Calculated properties

PET-MAD-S 1.6 (machine-learned potential) run on GeSi4C4Sn in R3m (remark: doubtful: it includes the strain energy of another functional's geometry) finished: E_form = -0.07 eV/atom
MACE-MPA-0+D3(BJ) (machine-learned potential) run on ordered MoS₀.₅Se₁.₅ in #187, -1.5% biaxial strain parallel to (0001) finished: E(ε) − E(0) = 7.060 meV atom⁻¹, mean biaxial stress (tension positive) = -3.969 GPa